DFT results

Q: What does r²SCAN+U give for Pb2NiNpO8 (Cmmm, orthorhombic)?
A: The nearest neighbours (Np–O) is 2.02 Å, the nearest neighbours (Ni–O) is 2.08 Å and the nearest neighbours (Pb–O) is 2.13 Å.

Task: estimate the r2SCAN result for CsP4H7 (P1, triclinic).
Answer: nearest neighbours (P–H) 1.42 Å and nearest neighbours (Cs–H) 3.09 Å

Q: What does r2SCAN give for K5Hf2F13 (C2/m)?
A: The nearest neighbours (Hf–F) is 2.04 Å and the nearest neighbours (K–F) is 2.56 Å.

Task: estimate the r2SCAN result for Sr5LaIn6 (Cmmm, orthorhombic).
Answer: nearest neighbours (La–In) 3.42 Å and nearest neighbours (Sr–In) 3.46 Å

Q: What does r2SCAN give for Ba2Zn5Si (Cmcm, orthorhombic)?
A: The nearest neighbours (Zn–Si) is 2.51 Å, the nearest neighbours (Zn–Zn) is 2.57 Å and the nearest neighbours (Ba–Zn) is 3.26 Å.

Task: estimate the r2SCAN result for Pd5PbSi (P4/mmm, tetragonal).
Answer: nearest neighbours (Pd–Si) 2.44 Å and nearest neighbours (Pd–Pb) 2.83 Å

Task: estimate the r²SCAN+rVV10 result for C18H24F12N8NiP2 (P-1, triclinic).
Answer: nearest neighbours (C–H) 1.08 Å, nearest neighbours (C–N) 1.35 Å, nearest neighbours (P–F) 1.60 Å and nearest neighbours (Ni–C) 1.88 Å

Q: What does r2SCAN give for Fe5Co2 (P-1, triclinic)?
A: The nearest neighbours (Fe–Co) is 2.44 Å.

Task: estimate the r2SCAN result for MnPd6Ga3 (P21/m, monoclinic).
Answer: nearest neighbours (Pd–Ga) 2.52 Å and nearest neighbours (Mn–Pd) 2.73 Å

Task: estimate the r2SCAN result for Hf2Cu3 (I4/mmm, tetragonal).
Answer: nearest neighbours (Cu–Cu) 2.58 Å and nearest neighbours (Hf–Cu) 2.75 Å

Q: What does r2SCAN give for BaRe2O8·H2O (P-1, triclinic)?
A: The nearest neighbours (O–H) is 0.97 Å, the nearest neighbours (Re–O) is 1.72 Å and the nearest neighbours (Ba–O) is 2.71 Å.

Task: estimate the r2SCAN result for CsGaUO2(PO4)2 (P-1, triclinic).
Answer: nearest neighbours (P–O) 1.52 Å, nearest neighbours (U–O) 1.78 Å, nearest neighbours (Ga–O) 1.81 Å and nearest neighbours (Cs–O) 3.11 Å

Task: estimate the r2SCAN result for Pb2Cu7(AsO4)6 (P-1, triclinic).
Answer: nearest neighbours (As–O) 1.67 Å, nearest neighbours (Cu–O) 1.91 Å and nearest neighbours (Pb–O) 2.48 Å

Q: What does r2SCAN give for Cu6ZnAl5 (Immm, orthorhombic)?
A: The nearest neighbours (Cu–Al) is 2.55 Å and the nearest neighbours (Cu–Zn) is 2.56 Å.

Q: What does r²SCAN+U give for Na2Ce3Br8 (P1, triclinic)?
A: The nearest neighbours (Na–Br) is 2.87 Å and the nearest neighbours (Ce–Br) is 3.01 Å.

Task: estimate the r2SCAN result for Na2CeBiS4 (P2/m).
Answer: nearest neighbours (Bi–S) 2.83 Å, nearest neighbours (Ce–S) 2.86 Å and nearest neighbours (Na–S) 2.94 Å

Task: estimate the r2SCAN result for ZrFeAl3 (Pnma, orthorhombic).
Answer: nearest neighbours (Fe–Al) 2.37 Å and nearest neighbours (Zr–Fe) 2.84 Å

Task: estimate the r2SCAN result for Ti6PtAu (Pm-3).
Answer: nearest neighbours (Ti–Ti) 2.47 Å, nearest neighbours (Ti–Pt) 2.82 Å and nearest neighbours (Ti–Au) 2.84 Å

Q: What does r2SCAN give for BaIn2 (P63/mmc, hexagonal)?
A: The nearest neighbours (In–In) is 3.11 Å and the nearest neighbours (Ba–In) is 3.47 Å.

Task: estimate the r2SCAN result for BaBi2Al4O12 (I4/m).
Answer: nearest neighbours (Al–O) 1.87 Å, nearest neighbours (Bi–O) 2.06 Å and nearest neighbours (Ba–O) 2.76 Å

Q: What does r2SCAN give for MgPdAu (P63/mmc)?
A: The nearest neighbours (Mg–Au) is 2.61 Å and the nearest neighbours (Pd–Pd) is 2.79 Å.

Q: What does r2SCAN give for La3Al4 (Cmcm, orthorhombic)?
A: The nearest neighbours (Al–Al) is 2.65 Å and the nearest neighbours (La–Al) is 3.24 Å.

Task: estimate the r²SCAN+rVV10 result for BaAl4Se7 (Pmn21, orthorhombic).
Answer: nearest neighbours (Al–Se) 2.35 Å and nearest neighbours (Ba–Se) 3.51 Å

Q: What does r2SCAN give for fct CoPt?
A: The nearest neighbours (Co–Pt) is 2.66 Å.